{"compound": "RbHgBiCl6", "space_group": "P312", "method": "MACE-MPA-0 (machine-learned potential)", "volume [Å^3/atom]": 35.9}
{"compound": "RhAl7", "space_group": "P4/mmm", "method": "HSE06", "volume [Å^3/atom]": 15.3}